DFT results

Q: What does BEEF-vdW give for W on the Ti site (14-fold site) in tetragonal Ti₂Ni₂Cu₂InAl [P4̄m2] (1 in every 8 substituted)?
A: The density of states within about 0.4 eV of the Fermi level is 0.448 states/eV per atom.